formula  symmetry  system  method  remark  result
orthorhombic LaInO3  -  Re(In) defect, 1 in 8  HLE17  doubtful: differences from other cells or methods may come from unequal k-meshes, smearings or other settings  largest spin moment on one atom 1.855 μB
CrMn2Ni5  I4/mmm  -  PET-OMat-S (machine-learned potential)  -  shear modulus (Hill average) 87.10 GPa; Young's modulus (Hill average) 224.5 GPa; elastic constant C11 325.1 GPa; elastic constant C12 63.99 GPa; elastic constant C13 139.7 GPa; elastic constant C33 259.9 GPa
TiCoNi2Al4  P4/mmm  neutral Co-on-Al antisite, 32-atom cell  hybrid DFT (HSE06)  -  density of states within about 0.4 eV of the Fermi level 0.340 states/eV per atom
hexagonal La3MnGa3Ge2  P-62m, hexagonal  -  DFT-PBEsol  not the ground state  elastic constant C13 53.22 GPa; elastic constant C33 148.6 GPa; elastic constant C44 72.88 GPa; largest spin moment on one atom 2.927 μB; Poisson's ratio (Hill average) 0.240; longitudinal speed of sound in a polycrystal 4.341 km/s
Rb2MgCdF6  Fm-3m  (110) surface, 11.9 Å film  HSE12s  -  theoretical band gap 5.5 eV
orthorhombic PdNiTe  Pnma, orthorhombic  (010) facet, 5.6 Å film  hybrid DFT (HSE06)  -  density of states within about 0.2 eV of the Fermi level 0.361 states/eV per atom
tetragonal Mg2FeRh4Ge  P4/mmm, tetragonal  neutral Rh(Mg) defect (site 2 of 2), 32-atom cell  EV93  -  density of states within about 0.4 eV of the Fermi level 0.447 states/eV per atom; spin polarisation near the Fermi level -17.31 %; net spin moment of the cell 19.72 μB; largest spin moment on one atom 3.332 μB
orthorhombic CaPtSb  Pnma, orthorhombic  -  optB86b-vdW  -  density of states within about 0.4 eV of the Fermi level 0.404 states/eV per atom
CaZrO3  -  film, in (010) orientation,, about 10 Å thick (on the ordered crystal's own axes), with Mg for the outermost Ca  DFT (r2SCAN)  -  ionization potential 5.4 eV
orthorhombic Co2Pd2Ni3  Imm2, orthorhombic  -  DFT (LDA)  -  magnetic moment 0.9 μB/atom
cubic PtS2  Fd-3m, cubic  (001) facet, 10.0 Å film  DFT-PBEsol  -  ionization potential 5.7 eV
MoAl$_{4}$ intermetallic  Cm  bismuth at the aluminum position (site 1 of 7), 4.17% Bi  r²SCAN+SOC  -  density of states within about 0.4 eV of the Fermi level 0.195 states/eV per atom
PtCo4Ni3  Pmm2  -  DFT (r2SCAN)  -  density of states within about 0.4 eV of the Fermi level 0.938 states/eV per atom; spin polarisation near the Fermi level -70.77 %; largest spin moment on one atom 2.035 μB
monoclinic In3Au2Sb3P2  C2/m, monoclinic  -  TM  doubtful: it includes the strain energy of another functional's geometry  energy of mixing from In3Au2Sb5 and In3Au2P5 in the C2/m structure -9.630 meV/atom
α-CuAlBr4  -  (101) facet, 15.0 Å film  hybrid DFT (HSE06)  -  surface energy 0.0 J/m2
monoclinic Mn2CoS2O4  Cm, monoclinic  -  hybrid DFT (HSE06)  -  density of states within about 0.4 eV of the Fermi level 0.111 states/eV per atom; spin polarisation near the Fermi level 52.23 %; largest spin moment on one atom 2.919 μB